At the MACE-MPA-0 (machine-learned potential) level, In<sub>2</sub>CuPd<sub>3</sub> in P4/mmm, no. 123 shows a C<sub>11</sub> of 118.8 GPa, a C<sub>12</sub> of 119.7 GPa, a C<sub>13</sub> of 107.5 GPa, a C<sub>33</sub> of 150.1 GPa and a C<sub>44</sub> of 54.69 GPa.
At the PBEsol level, CuNa<sub>2</sub>AsSe<sub>4</sub> in I-42m, no. 121 (remark: doubtful: the cell is unstable against strain in DFT) shows a C<sub>11</sub> of 42.53 GPa, a C<sub>12</sub> of 35.94 GPa, a C<sub>13</sub> of 25.43 GPa, a C<sub>33</sub> of 59.98 GPa and a C<sub>44</sub> of -7.10 GPa.